First-principles data

Within DFT-HSE06, I substituting for S in Ag4TeO4S [P213] (1 in 4) is found to have a calculated gap between filled and empty levels of 0.857 eV, a net spin moment of the cell of 1 μB and a largest spin moment on one atom of 0.287 μB.

Within DFT-r2SCAN, Bi substituting for Te (next to 6 Pb) in PbSnSeTe [R-3m] (1 in 8) is found to have a calculated gap between filled and empty levels of 0.000 eV.

Within DFT-r2SCAN, InGa7As3Sb5 [Pm] is found to have a calculated gap between filled and empty levels of 0.000 eV.

Gallium at the tin position (GaSn) in CsRbSnI6 (cesium rubidium tin iodide) [F-43m] (1 of 4 replaced) was studied in DFT-PBEsol, where its calculated gap between filled and empty levels equals 0.000 eV.

Sulfur at the tellurium position (STe) (site 2 of 5) in SnGe7Se3Te5 [Pm] (1 of 10 replaced) was studied in DFT-PBEsol, where its calculated gap between filled and empty levels equals 0.063 eV.

Within SCAN, magnesium at the titanium position (MgTi) in intermetallic Ti3Al [P6_3/mmc] (1 of 18 replaced) is found to have a calculated gap between filled and empty levels of 0.000 eV.

Within DD-RSH-CAM, gallium at the manganese position (GaMn) in MnCrF5 (manganese chromium fluoride) [C2/c] (1 of 4 replaced) is found to have a calculated gap between filled and empty levels of 2.473 eV, a net spin moment of the cell of 28 μB and a largest spin moment on one atom of 4.459 μB.

Au substituting for Hg (site 1 of 2) in CdHgSe2 [P1] (1 in 8) was studied in DFT-r2SCAN, where its calculated gap between filled and empty levels equals 0.000 eV.